HCOOH(ads) → HCOO(ads) + H(ads) on Me-amd-precovered (2.4 nm⁻²) Ru(10-15), 1.69 nm² cell, Me-amd: N,N'-dimethylacetamidinate / harmonic transition-state theory on optB88-vdW//rev-vdW-DF2 (remark: the same calculation in rev-vdW-DF2 missed its lab check on clean surfaces' barriers) / base-10 logarithm of the forward reaction rate constant in s⁻¹ at 200 °C 11.8 / base-10 logarithm of the forward reaction rate constant in s⁻¹ at 300 °C 12.1 / base-10 logarithm of the forward reaction rate constant in s⁻¹ at 400 °C 12.3 / log10 of the backward rate constant in site⁻¹ s⁻¹ at 300 °C and unit coverages 1.4
Langmuir–Hinshelwood step Al(CH3)3* + MoO2I2* → Al(CH3)3I* + MoO2I* on Mo(111) / harmonic transition-state theory on rev-vdW-DF2 (remark: this method missed its lab check on barriers; a bond is so stretched that an adsorbate may be little more than its pieces; the barrier may be far too high, as the path may not begin at the reactant's lowest pose; only an estimate, as no saddle converged; further bonds break past the saddle) / log₁₀(k_1/s⁻¹), forward step, per site with θ = 1 for each adsorbed reactant, T = 200 °C -21.4 / log₁₀(k_1/s⁻¹), forward step, per site with θ = 1 for each adsorbed reactant, T = 300 °C -15.5 / log₁₀(k_1/s⁻¹), forward step, per site with θ = 1 for each adsorbed reactant, T = 400 °C -11.3
the reaction SiIOC(CH3)(CHC(CH3)(O))* → acac* + SiI* on Ni/Si-terminated NiSi(010) (axes b < a < c), acac: acetylacetonate / harmonic transition-state theory on optB88-vdW//rev-vdW-DF2 (remark: the same calculation in rev-vdW-DF2 missed its lab check on barriers) / base-10 logarithm of the forward reaction rate constant in s⁻¹ at 200 °C 12.4 / base-10 logarithm of the forward reaction rate constant in s⁻¹ at 300 °C 12.4 / base-10 logarithm of the forward reaction rate constant in s⁻¹ at 400 °C 12.5 / log10 of the backward rate constant in site⁻¹ s⁻¹ at 300 °C and unit coverages 9.6
the reaction MoCl5* → MoCl4* + Cl* on Si-terminated Mo3Si(110) precovered with 14.8 H per nm², 1.35 nm² cell / harmonic transition-state theory on optB88-vdW//rev-vdW-DF2 (remark: the same calculation in rev-vdW-DF2 missed its lab check on clean surfaces' barriers; the layer rearranges into a higher form than its reference, and a lower one may exist; a lower path, on which other bonds change too, may exist; may be too fast, as any rise to the separated fragments isn't counted) / base-10 logarithm of the forward reaction rate constant in s⁻¹ at 200 °C 8.8 / base-10 logarithm of the forward reaction rate constant in s⁻¹ at 300 °C 9.5 / base-10 logarithm of the forward reaction rate constant in s⁻¹ at 400 °C 10.0
surface dissociation step AlH2(CH3)* + * → AlH(CH3)* + H* on Al/Ru-terminated RuAl(110) / harmonic transition-state theory on r2SCAN+rVV10//rev-vdW-DF2 (remark: the same calculation in rev-vdW-DF2 missed its lab check on barriers; a bond is so stretched that an adsorbate may be little more than its pieces; the slab's lower magnetic state isn't used) / base-10 logarithm of the forward reaction rate constant in s⁻¹ at 200 °C 12.6 / base-10 logarithm of the forward reaction rate constant in s⁻¹ at 300 °C 12.7 / base-10 logarithm of the forward reaction rate constant in s⁻¹ at 400 °C 12.7
C2H4(a) → 2 CH2(a) over Rh(100) / harmonic transition-state theory on r2SCAN+rVV10//rev-vdW-DF2 (remark: the same calculation in rev-vdW-DF2 missed its lab check on barriers) / base-10 logarithm of the forward reaction rate constant in s⁻¹ at 200 °C 1.1 / base-10 logarithm of the forward reaction rate constant in s⁻¹ at 300 °C 3.1 / base-10 logarithm of the forward reaction rate constant in s⁻¹ at 400 °C 4.5 / log10 of the backward rate constant in site⁻¹ s⁻¹ at 300 °C and unit coverages 1.1 / log₁₀ of the surface reaction probability per collision from the gas phase at 300 °C 0.0
cyclo[CH2CHCHCHCHCH]* → C6H6* + H* on Pt(111) / harmonic transition-state theory on RPBE//rev-vdW-DF2 / base-10 logarithm of the forward reaction rate constant in s⁻¹ at 200 °C 5.9 / base-10 logarithm of the forward reaction rate constant in s⁻¹ at 300 °C 7.3 / base-10 logarithm of the forward reaction rate constant in s⁻¹ at 400 °C 8.2 / log10 of the backward rate constant in site⁻¹ s⁻¹ at 300 °C and unit coverages 3.9
bond-breaking step CCCCC* → CCC* + C2* on the Al/Cu-terminated (101) slab of θ-CuAl2 / harmonic transition-state theory on optB88-vdW//rev-vdW-DF2 (remark: the same calculation in rev-vdW-DF2 missed its lab check on barriers; the surface itself rearranges) / base-10 logarithm of the forward reaction rate constant in s⁻¹ at 200 °C -3.3 / base-10 logarithm of the forward reaction rate constant in s⁻¹ at 300 °C -0.4 / base-10 logarithm of the forward reaction rate constant in s⁻¹ at 400 °C 1.6 / log10 of the backward rate constant in site⁻¹ s⁻¹ at 300 °C and unit coverages 1.1
reaction AlCl2* + CuI* → AlCl2I* + Cu* on Al/Cu-terminated η2-CuAl(001) (axes b < c < a) / harmonic transition-state theory on r2SCAN+rVV10//rev-vdW-DF2 (remark: the same calculation in rev-vdW-DF2 missed its lab check on barriers; the saddle is only one stage's, and another may be higher; DFT didn't follow the whole path) / log₁₀(k_1/s⁻¹), forward step, per site with θ = 1 for each adsorbed reactant, T = 200 °C 7.0 / log₁₀(k_1/s⁻¹), forward step, per site with θ = 1 for each adsorbed reactant, T = 300 °C 8.0 / log₁₀(k_1/s⁻¹), forward step, per site with θ = 1 for each adsorbed reactant, T = 400 °C 8.6 / log10 of the backward rate constant in site⁻¹ s⁻¹ at 300 °C and unit coverages 12.1
Hf(NH2)(HF)F2* dissociation into Hf(NH2)F2* and HF* on the Hf/N-terminated HfN(100) surface / harmonic transition-state theory on r2SCAN+rVV10//rev-vdW-DF2 (remark: the same calculation in rev-vdW-DF2 missed its lab check on barriers; freeing the products takes more than this barrier; a reactant or product has no intact minimum) / base-10 logarithm of the forward reaction rate constant in s⁻¹ at 200 °C 12.1 / base-10 logarithm of the forward reaction rate constant in s⁻¹ at 300 °C 12.2 / base-10 logarithm of the forward reaction rate constant in s⁻¹ at 400 °C 12.3
reaction OH* → H* + O* on Al/Rh-terminated RhAl(110) precovered with 5.9 Al(CH3) per nm², surface cell area 1.01 nm² / harmonic transition-state theory on RPBE//rev-vdW-DF2 (remark: the surface itself rearranges; the layer rearranges into a higher form than its reference, and a lower one may exist; only an estimate, as no saddle converged) / base-10 logarithm of the forward reaction rate constant in s⁻¹ at 200 °C -7.0 / base-10 logarithm of the forward reaction rate constant in s⁻¹ at 300 °C -3.5 / base-10 logarithm of the forward reaction rate constant in s⁻¹ at 400 °C -1.1
reaction Zr(CH3)Cp2* → ZrCp2* + CH3* on Al-terminated D023-ZrAl3(110) / harmonic transition-state theory on RPBE//rev-vdW-DF2 / base-10 logarithm of the forward reaction rate constant in s⁻¹ at 200 °C 8.3 / base-10 logarithm of the forward reaction rate constant in s⁻¹ at 300 °C 9.1 / base-10 logarithm of the forward reaction rate constant in s⁻¹ at 400 °C 9.7 / log10 of the backward rate constant in site⁻¹ s⁻¹ at 300 °C and unit coverages 8.3